Computed values

Q: What does r2SCAN give for the (0 0 1) surface plane of TaV2N (#12) (film 11.3 angstroms in thickness) (remark: doubtful)?
A: The magnetic moment is 0.27 μB per atom.

Task: estimate the SevenNet-0 (machine-learned potential) result for BaSr3Mg2Si4O14 (#8).
Answer: transverse speed of sound in a polycrystal 3.300 km/s and elastic Debye temperature 448.1 K

Q: What does HISS give for a sheet of TeSe2 (R-3m) (1 layer)?
A: The ionization energy is 6.00 eV.

Task: estimate the r2SCAN+D3(BJ)-ATM result for the (0 0 1) surface plane of Sc4In2O (#139) (film 15.1 angstroms in thickness).
Answer: surface energy 0.92 J/m²

Task: estimate the rMGGAC result for Li6CuB4O10 (#1).
Answer: largest spin moment on one atom 0.722 μB

Q: What does SevenNet-0 (machine-learned potential) give for BaMgAsH (#156)?
A: The lowest optical phonon at the zone centre (negative if imaginary) is 82.60 cm⁻¹.

Q: What does r2SCAN give for Ag2Cu3NiSn2 (#6)?
A: The lattice constant a is 4.798 Å, the lattice constant b is 4.403 Å and the lattice constant c is 5.826 Å.

Task: estimate the r2SCAN result for the neutral V_Mn defect in MnO (#166) (-3.6% biaxial strain in the (0001) plane, 28-atom supercell).
Answer: net spin moment of the cell 3.001 μB and largest spin moment on one atom 4.425 μB